We ran MACE-MPA-0 (machine-learned potential) on ScNbGa (space group P4/nmm) and found that its atomic volume is 20 A^3/atom.
We ran r2SCAN on ordered Ga0.8Al0.2As (space group I-4) and found that its me* is 0.07 m_0.
We ran r2SCAN+rVV10 on NbSnSeTe3 (space group P3m1) (remark: doubtful: two programs disagree under rVV10) and found that its density of states within about 0.2 eV of the Fermi energy is 0.780 states/eV per atom.
When Sr3SSe2 (space group Immm) is calculated with PBEsol, the atomic volume is 29 A^3/atom.
When MoTiGe4 (space group F222) is calculated with PBEsol, the atomic volume is 15 A^3/atom.
When Ga2SiS (space group I-42d) (uniaxial strain ε = +1% along [100]) is calculated with r2SCAN+D4, the static dielectric constant ε0 is 14.
When ordered KMgAs0.5Sb0.5 (space group P4mm) is calculated with r2SCAN, the atomic volume is 29 A^3/atom.
We ran r2SCAN+D3(BJ)-ATM on Li4TeS3 (space group P1) (remark: doubtful: it includes the strain energy of another functional's geometry) and found that its formation energy per atom is -1.0 eV per atom.
We ran PBEsol on Cs3TeO4F (space group P-43m) (biaxial ε∥ = +1.5%, (111) plane) (remark: without LO-TO splitting) and found that its highest phonon wavenumber at q = 0 (without LO–TO splitting) is 763 cm^-1.
We ran rigid-ion Morse (force field) on CaAl2O4 (space group P21/m) (+0.8% biaxial strain in the (001) plane) and found that its E_strain is 1.567 meV atom⁻¹ and its mean in-plane normal stress in the tension-positive convention is 3.030 GPa.
When ordered LiGaSe0.5Te1.5 (space group C2) is calculated with PBE0+SOC, the calculated Eg (direct) is 3.059 eV.
When Zn2NbHf (space group Fm-3m) is calculated with HSE06 (remark: doubtful: the cell is unstable against strain in DFT), the C11 is 89.27 GPa, the C12 is 156.4 GPa and the C44 is 71.59 GPa.
When ZnBeSi2As4 (space group I-4) is calculated with r2SCAN, the hole conductivity effective mass (directional harmonic mean) is 0.223 m_0.
When ordered Mg0.4Zn0.6Se0.6Te0.2S0.2 (space group Cm) is calculated with r2SCAN, the me* is 0.17 m_0.
We ran PBEsol on Sn2ZnCoO6 (space group R3) and found that its calculated energy gap is 0.0 eV.
We ran PET-OMAD-S+D3(BJ) (machine-learned potential) on InMgTlI2Br4 (space group C2) and found that its atomic volume is 33 A^3/atom.